Relaxed structures from a DFT study of Nb on Al's site in YAl3N4 (Cm)

They can include metastable forms and reference structures, such as a clean host or a free molecule. Learned potentials proposed many of the starting structures, and made any amorphous part.

A periodic cell (Al26N36NbY9, charge +1, net moment 1 μB), relaxed in HSE06:
72
Lattice="0 -9.8123 0 9.1326 0 5.0285 -8.6343 -4.9061 5.0669" pbc="T T T"
Y -0.011 -9.817 0.032
N 0.146 -8.168 1.341
N 0.141 -4.91 1.343
N 0.146 -1.653 1.342
Al 1.86 -8.175 2.07
Al 1.854 -4.908 2.071
Al 1.86 -1.642 2.07
Al -1.344 -8.181 2.446
Al -1.344 -4.911 2.444
Al -1.344 -1.64 2.446
N -1.217 -9.817 3.425
N 4.695 -8.172 3.428
N -1.239 -6.55 3.443
N 4.708 -4.911 3.424
N -1.24 -3.273 3.445
N 4.694 -1.648 3.43
N 1.293 -8.184 3.931
N 1.292 -1.629 3.931
N -4.621 -9.812 3.969
N 7.152 -9.814 4.014
N -4.648 -6.532 3.968
N 1.281 -4.907 3.951
N -4.648 -3.281 3.968
Al 0.397 -9.813 4.439
Al 0.404 -6.563 4.388
Al 0.404 -3.252 4.388
Al -5.511 -11.437 4.496
Al -5.512 -8.189 4.497
Al 6.289 -8.158 4.486
Al -5.541 -4.907 4.477
Al 6.315 -4.908 4.459
Al 6.289 -1.658 4.486
Y -2.699 -9.815 5.038
Y 3.204 -8.179 5.036
Y 3.215 -4.91 5.033
Y 3.203 -1.638 5.037
Y -2.72 -6.523 5.061
Y -2.721 -3.296 5.061
N -2.568 -11.462 6.377
N 3.354 -9.815 6.374
N -2.57 -8.169 6.377
N 3.38 -6.544 6.37
N 3.38 -3.274 6.37
N 0.16 -12.983 6.486
N -5.815 -11.446 6.52
N 0.103 -9.813 6.511
N -5.815 -8.183 6.521
N 6.022 -8.173 6.506
N 0.156 -6.644 6.486
N -5.81 -4.909 6.507
N -2.498 -4.909 6.481
N 6.032 -4.908 6.499
N 6.022 -1.643 6.505
Al -0.878 -11.395 7.141
Al 5.058 -9.814 7.125
Al -0.879 -8.232 7.141
Al 5.076 -6.541 7.123
Al 5.075 -3.275 7.124
Nb -0.622 -4.907 7.159
Al -4.048 -11.446 7.502
Al 1.89 -9.816 7.499
Al -4.048 -8.186 7.503
Al 1.969 -6.588 7.527
Al -4.053 -4.911 7.546
Al 1.966 -3.23 7.524
N 1.934 -4.909 8.443
N 2.014 -11.435 8.499
N 2.013 -8.196 8.499
N -1.429 -11.449 9.007
N -1.43 -8.178 9.007
Y 0.502 -11.447 10.091
Y 0.501 -8.184 10.09

A periodic cell (Al26N36NbY9, net moment 2 μB), relaxed in HSE06 with forces of up to 0.17 eV/Å left:
72
Lattice="0 -9.8123 0 9.1326 0 5.0285 -8.6343 -4.9061 5.0669" pbc="T T T"
N 0.14 -8.174 1.328
N 0.146 -4.908 1.334
N 0.14 -1.641 1.328
Al 1.855 -8.181 2.059
Al 1.856 -4.906 2.072
Al 1.856 -1.631 2.059
Al -1.339 -8.177 2.449
Al -1.333 -4.911 2.447
Al -1.339 -1.645 2.449
N -1.217 -9.817 3.429
N 4.674 -8.165 3.445
N -1.224 -6.544 3.443
N 4.706 -4.91 3.427
N -1.224 -3.278 3.442
N 4.673 -1.656 3.446
N 1.292 -8.192 3.91
N 1.294 -4.904 3.944
N 1.293 -1.618 3.909
N -4.619 -9.811 3.975
N -4.632 -6.531 3.979
N -4.631 -3.279 3.979
N 7.084 -9.812 4.08
Al 0.399 -9.812 4.433
Al 0.412 -6.567 4.413
Al 0.412 -3.243 4.412
Al -5.505 -11.442 4.499
Al -5.507 -8.181 4.499
Al 6.273 -8.16 4.505
Al -5.54 -4.906 4.469
Al 6.318 -4.906 4.453
Al 6.273 -1.652 4.505
Y 3.185 -11.453 5.047
Y -2.695 -9.814 5.048
Y 9.095 -9.813 5.022
Y 3.186 -8.175 5.046
Y 3.223 -4.909 5.047
Y -2.699 -6.519 5.081
Y -2.698 -3.296 5.081
N 0.213 -12.943 6.432
N -2.563 -11.454 6.391
N 3.361 -9.814 6.38
N -2.563 -8.174 6.391
N 0.212 -6.679 6.434
N 3.391 -6.544 6.381
N 3.393 -3.273 6.38
N -5.812 -11.446 6.52
N 0.114 -9.811 6.511
N -5.812 -8.179 6.519
N 6.021 -8.165 6.53
N -5.82 -4.906 6.504
N -2.537 -4.908 6.48
N 6.04 -4.908 6.501
N 6.022 -1.649 6.529
Al -0.851 -11.411 7.124
Al 5.063 -9.813 7.131
Al -0.851 -8.212 7.125
Al 5.081 -6.539 7.137
Al 5.082 -3.275 7.138
Nb -0.602 -4.903 7.224
Al -4.047 -11.45 7.51
Al 1.895 -9.816 7.506
Al -4.048 -8.182 7.51
Al 1.93 -6.59 7.497
Al -4.052 -4.911 7.546
Al 1.932 -3.229 7.496
N 1.949 -4.909 8.428
N 2.023 -11.439 8.5
N 2.022 -8.194 8.5
N -1.43 -11.452 9.004
N -1.43 -8.171 9.004
Y 0.503 -11.45 10.082
Y 0.503 -8.177 10.083

A periodic cell (Al26N36NbY9, charge -1, net moment 1 μB), relaxed in HSE06 with forces of up to 0.12 eV/Å left:
72
Lattice="0 -9.8123 0 9.1326 0 5.0285 -8.6343 -4.9061 5.0669" pbc="T T T"
N 0.131 -8.205 1.278
N 0.166 -4.909 1.315
N 0.128 -1.611 1.279
Al 1.828 -8.195 2.049
Al 1.826 -1.619 2.049
Al 1.872 -4.907 2.062
Al -1.34 -8.188 2.416
Al -1.327 -4.911 2.416
Al -1.342 -1.63 2.417
Al 4.499 -9.816 2.55
N -1.234 -9.816 3.421
N -1.221 -6.558 3.369
N 4.714 -4.909 3.405
N -1.223 -3.263 3.37
N 4.614 -8.131 3.493
N 4.61 -1.688 3.493
N 1.256 -8.184 3.893
N 1.334 -4.906 3.928
N 1.254 -1.628 3.892
N -4.608 -9.812 3.979
N -4.579 -6.529 4.007
N -4.581 -3.285 4.006
N 7.008 -9.815 4.056
Al 0.383 -9.812 4.41
Al 0.381 -6.528 4.405
Al 6.322 -4.907 4.441
Al 0.38 -3.286 4.404
Al -5.475 -11.456 4.51
Al -5.475 -8.17 4.509
Al 6.244 -8.171 4.497
Al -5.498 -4.908 4.512
Al 6.241 -1.645 4.498
Y 3.254 -4.908 5.047
Y 3.119 -11.47 5.075
Y -2.691 -9.815 5.055
Y 3.123 -8.162 5.073
Y -2.613 -6.464 5.102
Y -2.615 -3.351 5.102
N 0.257 -12.919 6.437
N -2.555 -11.472 6.39
N 3.36 -9.815 6.381
N -2.556 -8.156 6.39
N 0.253 -6.704 6.438
N 3.405 -6.534 6.4
N 3.407 -3.284 6.401
N -5.814 -11.455 6.511
N 0.12 -9.812 6.521
N -5.815 -8.172 6.509
N 6.012 -8.17 6.529
N -5.839 -4.908 6.538
N 6.04 -4.909 6.482
N 6.013 -1.645 6.528
N -2.682 -4.909 6.571
Al -0.84 -11.418 7.13
Al 5.066 -9.813 7.127
Al -0.842 -8.206 7.13
Nb -0.652 -4.9 7.074
Al 5.098 -6.543 7.156
Al 5.099 -3.273 7.156
Al -4.052 -11.461 7.506
Al 1.914 -9.815 7.526
Al -4.054 -8.17 7.505
Al 1.946 -6.578 7.521
Al 1.949 -3.241 7.524
N 2.051 -11.438 8.514
N 2.049 -8.191 8.513
N 2.02 -4.91 8.458
N -1.433 -11.456 9.004
N -1.434 -8.169 9.005
Y 0.404 -4.907 9.985
Y 0.506 -11.456 10.072
Y 0.505 -8.174 10.073

A periodic cell (Al26N36NbY9, charge -2, net moment 2 μB), relaxed in HSE06:
72
Lattice="0 -9.8123 0 9.1326 0 5.0285 -8.6343 -4.9061 5.0669" pbc="T T T"
N 0.128 -4.979 1.203
N 0.117 -8.192 1.27
N 0.154 -1.635 1.273
Al 1.824 -8.196 2.038
Al 1.832 -4.967 1.971
Al 1.854 -1.62 2.032
Al -1.349 -8.207 2.414
Al -1.279 -4.971 2.424
Al -1.292 -1.634 2.431
Al 4.47 -6.441 2.504
N -1.21 -9.837 3.433
N -1.222 -6.607 3.422
N -1.206 -3.306 3.38
N 4.625 -8.096 3.463
N 4.555 -4.808 3.541
N 4.614 -1.58 3.495
N 1.258 -5.04 3.738
N 1.26 -1.648 3.849
N 1.286 -8.247 3.89
N -4.627 -9.8 3.966
N -4.556 -6.554 4.023
N -4.562 -3.28 4.044
N 7.151 -3.211 3.964
N 7.085 -9.739 4.05
N 7.014 -6.401 4.064
Al 0.471 -3.366 4.289
Al 0.389 -9.859 4.436
Al 0.403 -6.621 4.398
Al -5.466 -11.447 4.527
Al -5.505 -8.164 4.489
Al 6.242 -8.115 4.49
Al 6.262 -1.569 4.489
Al -5.448 -4.923 4.552
Al 6.191 -4.809 4.564
Y -2.713 -9.662 5.034
Y -2.615 -12.952 5.125
Y 3.159 -8.182 5.064
Y -2.613 -6.404 5.124
Y 3.098 -1.735 5.1
Y 2.992 -4.864 5.152
N 1.002 -3.641 6.086
N -2.771 -11.235 6.405
N 3.346 -9.855 6.36
N -2.603 -8.071 6.443
N 0.212 -6.694 6.41
N 3.396 -6.543 6.4
N 3.647 -3.286 6.436
N -5.843 -11.468 6.497
N -5.835 -8.181 6.489
N 5.993 -8.174 6.542
N -5.809 -4.902 6.528
N -2.587 -4.778 6.481
N 0.058 -9.844 6.553
N 6.099 -4.916 6.582
N 6.094 -1.606 6.55
Nb -0.551 -4.439 7.021
Al 5.057 -9.828 7.124
Al -0.868 -8.156 7.14
Al 5.092 -6.527 7.163
Al 5.252 -3.275 7.204
Al -1.115 -11.418 7.265
Al 1.879 -9.851 7.503
Al 1.897 -6.581 7.488
Al -4.068 -14.659 7.573
Al -4.094 -8.129 7.556
Al 2.193 -3.316 7.554
N 2.095 -11.473 8.491
N 2.017 -8.204 8.485
N 2.094 -4.961 8.527
Y 0.429 -11.515 9.937
Y 0.453 -4.918 10.004
Y 0.471 -8.189 10.052

A periodic cell (Al26N36NbY9, charge -4), relaxed in HSE06 with forces of up to 0.23 eV/Å left:
72
Lattice="0 -9.8123 0 9.1326 0 5.0285 -8.6343 -4.9061 5.0669" pbc="T T T"
N 0.102 -8.207 1.211
N 0.139 -5.009 1.158
N 0.147 -1.57 1.223
Al 1.796 -8.207 2.015
Al 1.822 -4.976 1.961
Al 1.814 -1.604 2.043
Al -1.347 -8.207 2.384
Al -1.281 -4.984 2.369
Al -1.295 -1.611 2.387
Al 4.467 -6.448 2.506
Al 4.516 -3.207 2.493
Al 4.531 -9.752 2.559
N -1.254 -3.298 3.23
N -1.228 -9.827 3.423
N -1.212 -6.609 3.371
N 4.575 -8.073 3.507
N 4.551 -4.799 3.523
N 4.541 -1.608 3.544
N 1.274 -5.045 3.725
N 1.252 -8.25 3.866
N 1.194 -1.67 3.854
N -4.61 -9.783 3.972
N 7.152 -3.209 3.988
N 6.974 -9.767 4.09
N -4.482 -6.558 4.06
N 6.973 -6.407 4.052
N -4.543 -3.282 4.062
Al 0.367 -9.867 4.424
Al 0.394 -6.593 4.378
Al 0.352 -3.431 4.37
Al -5.423 -11.449 4.547
Al -5.478 -8.144 4.502
Al 6.214 -8.123 4.493
Al 6.206 -1.579 4.521
Al -5.39 -4.931 4.612
Al 6.182 -4.815 4.554
Y -2.706 -9.641 5.049
Y -2.528 -12.973 5.129
Y 3.102 -8.176 5.076
Y -2.499 -6.353 5.18
Y 3.012 -4.856 5.159
Y 3.006 -1.78 5.156
N 1.177 -3.658 6.091
N -2.791 -11.229 6.396
N 3.345 -9.854 6.354
N 0.226 -6.72 6.402
N 3.406 -6.547 6.413
N -5.844 -11.474 6.5
N -5.854 -8.174 6.484
N -2.603 -8.054 6.473
N -2.698 -4.75 6.508
N 3.711 -3.296 6.461
N 6.082 -11.401 6.554
N 0.073 -9.826 6.566
N 5.985 -8.173 6.553
N -5.821 -4.905 6.573
N 6.094 -4.941 6.555
Nb -0.454 -4.351 6.889
Al 5.059 -9.823 7.12
Al -1.109 -11.482 7.242
Al -0.863 -8.157 7.16
Al 5.106 -6.532 7.184
Al 5.312 -3.277 7.235
Al 1.903 -9.84 7.523
Al 1.907 -6.56 7.5
Al 2.26 -3.345 7.62
N 2.162 -11.452 8.498
N 2.034 -8.192 8.498
N 2.191 -5.001 8.577
Y 0.419 -11.542 9.847
Y 0.393 -4.89 9.863
Y 0.48 -8.178 10.072

A periodic cell (Al26N36NbY9, charge -3, net moment 1 μB), relaxed in HSE06 with forces of up to 0.17 eV/Å left:
72
Lattice="0 -9.8123 0 9.1326 0 5.0285 -8.6343 -4.9061 5.0669" pbc="T T T"
N 0.107 -8.203 1.236
N 0.141 -4.991 1.182
N 0.148 -1.591 1.239
Al 1.803 -8.203 2.031
Al 1.834 -4.966 1.969
Al 1.825 -1.611 2.043
Al -1.353 -8.208 2.394
Al -1.282 -4.978 2.387
Al -1.298 -1.614 2.399
Al 4.527 -9.753 2.546
Al 4.46 -6.448 2.497
Al 4.528 -3.21 2.497
N -1.242 -3.295 3.271
N -1.226 -9.828 3.426
N -1.212 -6.608 3.38
N 4.591 -8.076 3.493
N 4.561 -4.81 3.529
N 4.561 -1.597 3.536
N 1.275 -5.035 3.735
N 1.26 -8.243 3.885
N 1.205 -1.664 3.855
N -4.633 -9.797 3.963
N 7.015 -6.418 4.032
N 7.149 -3.209 3.98
N 7.034 -9.748 4.06
N -4.498 -6.567 4.05
N -4.542 -3.285 4.054
Al 0.392 -3.415 4.328
Al 0.368 -9.86 4.428
Al 0.393 -6.592 4.385
Al -5.439 -11.456 4.542
Al -5.49 -8.155 4.5
Al 6.222 -8.125 4.485
Al 6.195 -4.822 4.548
Al 6.228 -1.564 4.504
Al -5.395 -4.938 4.603
Y -2.725 -9.631 5.028
Y -2.546 -12.976 5.135
Y 3.123 -8.187 5.075
Y 3.027 -1.772 5.14
Y -2.528 -6.364 5.164
Y 3.015 -4.867 5.153
N 1.111 -3.621 6.107
N -2.804 -11.219 6.378
N 3.335 -9.866 6.359
N 0.21 -6.68 6.423
N 3.404 -6.552 6.409
N 3.7 -3.305 6.447
N -5.852 -11.474 6.499
N 6.088 -11.405 6.545
N -5.846 -8.176 6.49
N 5.985 -8.178 6.542
N -2.604 -8.055 6.464
N -2.687 -4.763 6.509
N 0.057 -9.825 6.566
N -5.825 -4.904 6.564
N 6.102 -4.942 6.552
Nb -0.483 -4.389 6.906
Al 5.052 -9.832 7.116
Al -1.133 -11.412 7.219
Al -0.872 -8.146 7.158
Al 5.105 -6.535 7.178
Al 5.304 -3.28 7.219
Al 1.89 -9.854 7.523
Al 1.916 -6.574 7.506
Al 2.277 -3.356 7.608
N 2.124 -11.484 8.498
N 2.024 -8.204 8.496
N 2.177 -4.997 8.571
Y 0.432 -11.519 9.908
Y 0.431 -4.9 9.921
Y 0.472 -8.179 10.065

A periodic cell (Al26N36NbY9, charge -1, net moment 3 μB), relaxed in HSE06 with forces of up to 0.11 eV/Å left:
72
Lattice="0 -9.8123 0 9.1326 0 5.0285 -8.6343 -4.9061 5.0669" pbc="T T T"
N 0.133 -8.184 1.299
N 0.165 -4.908 1.319
N 0.133 -1.632 1.298
Al 1.834 -8.184 2.056
Al 1.872 -4.906 2.067
Al 1.834 -1.628 2.055
Al -1.337 -8.183 2.431
Al -1.315 -4.91 2.438
Al -1.337 -1.636 2.431
Al 4.498 -9.817 2.52
N -1.228 -9.816 3.425
N -1.211 -6.557 3.396
N 4.715 -4.91 3.414
N -1.213 -3.263 3.396
N 4.639 -8.151 3.481
N 4.636 -1.67 3.483
N 1.273 -8.188 3.891
N 1.332 -4.905 3.925
N 1.271 -1.621 3.889
N -4.613 -9.812 3.981
N -4.602 -6.527 3.995
N -4.601 -3.286 3.995
N 7.066 -9.813 4.107
Al 0.394 -9.811 4.414
Al 0.394 -6.532 4.441
Al 6.323 -4.907 4.447
Al 0.394 -3.28 4.441
Al -5.489 -11.454 4.504
Al -5.489 -8.172 4.504
Al 6.264 -8.17 4.509
Al -5.524 -4.907 4.483
Al 6.263 -1.643 4.51
Y 3.239 -4.908 5.045
Y 3.134 -11.468 5.066
Y -2.691 -9.815 5.056
Y 3.138 -8.164 5.065
Y -2.644 -6.491 5.078
Y -2.643 -3.328 5.079
N 0.259 -12.871 6.413
N -2.555 -11.469 6.39
N 3.36 -9.816 6.382
N -2.557 -8.162 6.39
N 0.256 -6.752 6.415
N 3.402 -6.535 6.394
N 3.404 -3.284 6.395
N -5.807 -11.454 6.513
N 0.119 -9.812 6.514
N -5.807 -8.173 6.512
N 6.013 -8.165 6.537
N -5.848 -4.907 6.516
N -2.676 -4.911 6.527
N 6.046 -4.908 6.494
N 6.015 -1.649 6.536
Al -0.833 -11.417 7.121
Al 5.064 -9.813 7.132
Al -0.834 -8.209 7.121
Al 5.091 -6.539 7.148
Nb -0.72 -4.904 7.096
Al 5.092 -3.276 7.148
Al -4.044 -11.461 7.51
Al 1.901 -9.816 7.515
Al -4.045 -8.171 7.511
Al 1.918 -6.586 7.488
Al 1.919 -3.234 7.488
N 1.972 -4.91 8.431
N 2.038 -11.442 8.508
N 2.038 -8.19 8.507
N -1.433 -11.454 9.005
N -1.434 -8.171 9.005
Y 0.446 -4.908 10.044
Y 0.501 -11.449 10.073
Y 0.501 -8.179 10.073

A periodic cell (Al26N36NbY9, charge +2), relaxed in DD-RSH-CAM with forces of up to 0.21 eV/Å left:
72
Lattice="0 -9.8123 0 9.1326 0 5.0285 -8.6343 -4.9061 5.0669" pbc="T T T"
Y 0.058 -9.814 0.106
N 0.142 -4.909 1.344
N 0.153 -8.143 1.366
N 0.153 -1.674 1.365
Al 1.862 -8.15 2.088
Al 1.854 -4.907 2.069
Al 1.862 -1.664 2.088
Al -1.342 -4.911 2.442
Al -1.339 -8.177 2.456
Al -1.338 -1.643 2.456
N -1.21 -9.816 3.425
N 4.733 -8.191 3.419
N 4.719 -4.908 3.425
N 4.731 -1.625 3.418
N -1.244 -6.547 3.455
N -1.244 -3.275 3.454
N 1.276 -4.906 3.945
N -4.619 -9.812 3.965
N 1.302 -8.175 3.951
N -4.654 -6.531 3.959
N -4.655 -3.28 3.958
N 1.301 -1.636 3.951
Al 0.404 -9.812 4.443
Al 0.406 -6.554 4.377
Al 0.406 -3.259 4.375
Al -5.517 -11.433 4.488
Al -5.516 -8.191 4.489
Al 6.304 -8.126 4.495
Al -5.536 -4.906 4.467
Al 6.315 -4.906 4.462
Al 6.303 -1.688 4.495
Y -2.696 -9.811 5.035
Y 3.225 -8.181 5.036
Y -2.737 -6.541 5.041
Y 3.209 -4.909 5.024
Y -2.738 -3.271 5.04
Y 3.225 -1.637 5.036
Y -8.627 -11.441 5.063
Y -8.627 -8.19 5.063
N -2.562 -11.463 6.369
N 3.355 -9.815 6.372
N -2.562 -8.161 6.369
N 3.37 -6.54 6.368
N 3.369 -3.277 6.367
N -5.805 -11.445 6.529
N 0.1 -9.812 6.514
N -5.805 -8.181 6.529
N 6.027 -8.173 6.49
N 0.115 -6.572 6.514
N -5.814 -4.907 6.511
N -2.466 -4.904 6.468
N 6.03 -4.907 6.5
N 0.119 -3.239 6.512
N 6.028 -1.64 6.491
Al -0.883 -11.39 7.147
Al 5.053 -9.813 7.123
Al -0.883 -8.234 7.147
Al 5.067 -6.534 7.113
Al 5.066 -3.281 7.113
Nb -0.734 -4.902 7.202
Al -4.034 -11.442 7.5
Al 1.892 -9.815 7.495
Al -4.035 -8.188 7.5
Al 1.975 -6.575 7.538
Al -4.083 -4.908 7.539
Al 1.975 -3.243 7.538
N 2.01 -11.439 8.492
N 2.011 -8.191 8.493
N 1.922 -4.909 8.469
N -1.425 -11.443 9.006
N -1.425 -8.18 9.006
N -1.387 -4.908 9.05

A periodic cell (Al26N36NbY9, charge +1, net moment 1 μB), relaxed in DD-RSH-CAM:
72
Lattice="0 -9.8123 0 9.1326 0 5.0285 -8.6343 -4.9061 5.0669" pbc="T T T"
Y -0.009 -9.817 0.031
N 0.145 -8.169 1.339
N 0.14 -4.91 1.34
N 0.145 -1.652 1.34
Al 1.856 -8.174 2.07
Al 1.851 -4.908 2.069
Al 1.856 -1.642 2.07
Al -1.34 -8.182 2.447
Al -1.339 -4.911 2.444
Al -1.34 -1.64 2.447
N -1.214 -9.817 3.427
N 4.699 -8.173 3.43
N -1.235 -6.55 3.443
N 4.71 -4.911 3.426
N -1.236 -3.273 3.445
N 4.697 -1.647 3.431
N 1.293 -8.184 3.931
N 1.292 -1.629 3.931
N -4.622 -9.812 3.97
N 7.155 -9.814 4.015
N -4.649 -6.532 3.967
N 1.282 -4.907 3.95
N -4.649 -3.28 3.967
Al 0.397 -9.813 4.435
Al 0.404 -6.563 4.384
Al 0.404 -3.252 4.384
Al -5.513 -11.437 4.493
Al -5.513 -8.189 4.495
Al 6.29 -8.159 4.484
Al -5.538 -4.907 4.476
Al 6.314 -4.908 4.456
Al 6.29 -1.656 4.484
Y -2.699 -9.815 5.039
Y 3.206 -8.18 5.035
Y 3.215 -4.91 5.033
Y 3.204 -1.637 5.036
Y -2.72 -6.525 5.057
Y -2.722 -3.294 5.057
N -2.569 -11.461 6.376
N 3.353 -9.815 6.373
N -2.571 -8.17 6.376
N 3.378 -6.545 6.369
N 3.378 -3.274 6.368
N 0.155 -12.986 6.492
N -5.816 -11.446 6.524
N 0.1 -9.813 6.516
N -5.816 -8.182 6.525
N 6.02 -8.173 6.51
N 0.151 -6.641 6.491
N -5.812 -4.908 6.512
N -2.503 -4.909 6.471
N 6.03 -4.908 6.503
N 6.02 -1.643 6.508
Al -0.882 -11.394 7.142
Al 5.053 -9.813 7.125
Al -0.884 -8.233 7.142
Al 5.071 -6.541 7.122
Al 5.07 -3.275 7.122
Nb -0.628 -4.908 7.156
Al -4.043 -11.447 7.503
Al 1.894 -9.816 7.5
Al -4.044 -8.186 7.505
Al 1.974 -6.587 7.53
Al -4.047 -4.911 7.545
Al 1.971 -3.231 7.527
N 1.939 -4.909 8.447
N 2.016 -11.436 8.5
N 2.016 -8.195 8.5
N -1.429 -11.449 9.008
N -1.43 -8.178 9.007
Y 0.501 -11.448 10.09
Y 0.5 -8.183 10.089

A periodic cell (Al26N36NbY9, net moment 2 μB), relaxed in DD-RSH-CAM:
72
Lattice="0 -9.8123 0 9.1326 0 5.0285 -8.6343 -4.9061 5.0669" pbc="T T T"
N 0.139 -8.172 1.325
N 0.147 -4.909 1.333
N 0.139 -1.643 1.325
Al 1.851 -8.183 2.06
Al 1.853 -4.907 2.075
Al 1.851 -1.63 2.06
Al -1.335 -8.177 2.448
Al -1.326 -4.91 2.449
Al -1.335 -1.642 2.448
N -1.214 -9.815 3.431
N -1.221 -6.544 3.442
N 4.711 -4.909 3.43
N -1.221 -3.274 3.442
N 4.68 -8.162 3.45
N 4.678 -1.655 3.451
N 1.295 -8.191 3.911
N 1.296 -4.906 3.946
N 1.294 -1.619 3.91
N -4.618 -9.812 3.979
N -4.636 -6.53 3.98
N -4.636 -3.281 3.98
N 7.089 -9.813 4.088
Al 0.401 -9.812 4.427
Al 0.41 -6.57 4.411
Al 0.411 -3.243 4.41
Al -5.508 -11.443 4.497
Al -5.508 -8.181 4.496
Al 6.278 -8.161 4.504
Al -5.543 -4.906 4.47
Al 6.321 -4.906 4.451
Al 6.277 -1.652 4.504
Y 3.183 -11.453 5.046
Y -2.694 -9.813 5.049
Y 9.099 -9.814 5.023
Y 3.185 -8.178 5.045
Y 3.221 -4.908 5.043
Y -2.701 -6.518 5.074
Y -2.701 -3.298 5.074
N 0.22 -12.938 6.434
N -2.561 -11.455 6.39
N 3.361 -9.815 6.379
N -2.562 -8.173 6.391
N 0.218 -6.686 6.436
N 3.389 -6.543 6.377
N 3.39 -3.273 6.377
N -5.813 -11.447 6.524
N 0.112 -9.812 6.513
N -5.813 -8.179 6.523
N 6.017 -8.164 6.534
N -5.824 -4.907 6.509
N -2.562 -4.909 6.464
N 6.039 -4.908 6.506
N 6.018 -1.649 6.534
Al -0.851 -11.41 7.124
Al 5.059 -9.813 7.136
Al -0.851 -8.214 7.125
Al 5.074 -6.539 7.138
Al 5.075 -3.275 7.138
Nb -0.615 -4.903 7.216
Al -4.04 -11.449 7.512
Al 1.9 -9.815 7.505
Al -4.041 -8.181 7.512
Al 1.935 -6.593 7.496
Al 1.936 -3.224 7.497
Al -4.05 -4.909 7.551
N 1.946 -4.908 8.425
N 2.024 -11.435 8.502
N 2.023 -8.194 8.502
N -1.426 -11.452 9.005
N -1.427 -8.172 9.005
Y 0.503 -11.45 10.082
Y 0.502 -8.179 10.083

A periodic cell (Al26N36NbY9, charge -1, net moment 1 μB), relaxed in DD-RSH-CAM:
72
Lattice="0 -9.8123 0 9.1326 0 5.0285 -8.6343 -4.9061 5.0669" pbc="T T T"
N 0.13 -8.205 1.278
N 0.166 -4.909 1.315
N 0.126 -1.612 1.279
Al 1.823 -8.194 2.051
Al 1.869 -4.907 2.065
Al 1.821 -1.62 2.051
Al -1.338 -8.188 2.416
Al -1.321 -4.911 2.421
Al -1.339 -1.63 2.417
Al 4.498 -9.816 2.545
N -1.23 -9.815 3.421
N -1.217 -6.561 3.367
N 4.719 -4.909 3.408
N -1.219 -3.26 3.369
N 4.62 -8.133 3.493
N 4.617 -1.686 3.493
N 1.257 -8.182 3.895
N 1.333 -4.906 3.929
N 1.255 -1.629 3.894
N -4.607 -9.812 3.982
N -4.585 -6.529 4.003
N -4.587 -3.284 4.002
N 7.017 -9.815 4.06
Al 0.383 -9.812 4.405
Al 0.378 -6.527 4.408
Al 6.325 -4.907 4.439
Al 0.377 -3.287 4.407
Al -5.476 -11.455 4.509
Al -5.476 -8.17 4.508
Al 6.246 -8.174 4.496
Al -5.501 -4.908 4.509
Al 6.243 -1.642 4.497
Y 3.252 -4.907 5.044
Y 3.122 -11.469 5.072
Y -2.689 -9.815 5.056
Y 3.126 -8.164 5.071
Y -2.618 -6.467 5.094
Y -2.62 -3.348 5.093
N 0.261 -12.918 6.446
N -2.552 -11.473 6.39
N 3.359 -9.815 6.381
N -2.554 -8.156 6.39
N 0.255 -6.705 6.447
N 3.403 -6.535 6.396
N 3.405 -3.284 6.396
N -5.814 -11.455 6.515
N 0.119 -9.812 6.526
N -5.815 -8.172 6.513
N 6.01 -8.171 6.533
N -5.848 -4.908 6.542
N 6.04 -4.908 6.488
N 6.012 -1.645 6.532
N -2.702 -4.909 6.553
Al -0.84 -11.417 7.129
Al 5.061 -9.813 7.128
Al -0.841 -8.207 7.13
Nb -0.671 -4.9 7.055
Al 5.092 -6.544 7.153
Al 5.093 -3.272 7.153
Al -4.045 -11.461 7.507
Al 1.918 -9.815 7.528
Al -4.047 -8.17 7.507
Al 1.952 -6.579 7.521
Al 1.956 -3.239 7.524
N 2.053 -11.438 8.517
N 2.051 -8.191 8.516
N 2.015 -4.91 8.46
N -1.43 -11.457 9.005
N -1.431 -8.168 9.006
Y 0.407 -4.907 9.991
Y 0.508 -11.456 10.074
Y 0.506 -8.174 10.075

A periodic cell (Al26N36NbY9, charge -2, net moment 2 μB), relaxed in DD-RSH-CAM with forces of up to 0.10 eV/Å left:
72
Lattice="0 -9.8123 0 9.1326 0 5.0285 -8.6343 -4.9061 5.0669" pbc="T T T"
N 0.126 -4.974 1.206
N 0.115 -8.191 1.271
N 0.151 -1.633 1.274
Al 1.82 -8.196 2.037
Al 1.829 -4.967 1.973
Al 1.85 -1.619 2.032
Al -1.346 -8.204 2.416
Al -1.279 -4.966 2.427
Al -1.291 -1.634 2.433
Al 4.472 -6.445 2.502
N -1.208 -9.835 3.434
N -1.217 -6.604 3.422
N -1.198 -3.303 3.388
N 4.628 -8.098 3.463
N 4.561 -4.81 3.54
N 4.622 -1.582 3.493
N 1.262 -5.039 3.737
N 1.265 -1.647 3.849
N 1.287 -8.245 3.889
N -4.627 -9.8 3.968
N -4.561 -6.553 4.021
N -4.567 -3.279 4.041
N 7.153 -3.212 3.965
N 7.084 -9.74 4.058
N 7.015 -6.401 4.068
Al 0.479 -3.365 4.288
Al 0.39 -9.857 4.429
Al 0.404 -6.62 4.394
Al -5.472 -11.447 4.523
Al -5.505 -8.165 4.489
Al 6.243 -8.116 4.488
Al -5.452 -4.922 4.549
Al 6.264 -1.57 4.488
Al 6.193 -4.812 4.564
Y -2.713 -9.672 5.036
Y -2.62 -12.958 5.123
Y 3.159 -8.182 5.063
Y -2.618 -6.413 5.119
Y 3.106 -1.728 5.097
Y 2.994 -4.864 5.151
N 0.998 -3.647 6.083
N -2.771 -11.243 6.407
N 3.346 -9.852 6.361
N -2.601 -8.078 6.441
N 0.217 -6.697 6.412
N 3.395 -6.544 6.398
N 3.639 -3.282 6.432
N -5.846 -11.467 6.498
N -5.835 -8.181 6.492
N 5.992 -8.172 6.547
N -5.813 -4.902 6.528
N -2.595 -4.785 6.469
N 0.057 -9.84 6.559
N 6.096 -4.912 6.588
N 6.091 -1.608 6.558
Nb -0.55 -4.444 7.013
Al 5.055 -9.826 7.127
Al -0.869 -8.154 7.138
Al 5.088 -6.526 7.162
Al 5.24 -3.274 7.199
Al -1.121 -11.407 7.272
Al 1.884 -9.85 7.506
Al 1.904 -6.583 7.49
Al 2.189 -3.317 7.546
Al -4.064 -14.661 7.569
Al -4.087 -8.132 7.556
N 2.093 -11.475 8.49
N 2.021 -8.204 8.489
N 2.094 -4.959 8.525
Y 0.43 -11.512 9.943
Y 0.453 -4.916 10.004
Y 0.472 -8.186 10.053
